Formula & Space group & Method & Shear modulus [GPa] & Young's modulus [GPa] & Poisson ratio & Density [g/cm³] & Hydrostatic bulk modulus [GPa] & Universal anisotropy index \\
\hline
BaSc$_{2}$O$_{4}$ & Cmcm & DFT (r2SCAN) & 72.8 & 187 & 0.28 & 5.12 & 144 & 0.41 \\